Calculated properties

the cubic Ba2EuReO6 (110) surface (No. 225) (2 O termination above Ba2EuReO2) was studied in DFT-r2SCAN, where its out-of-plane displacement of outer oxygen atoms (positive away from the slab centre) equals -0.30 Å.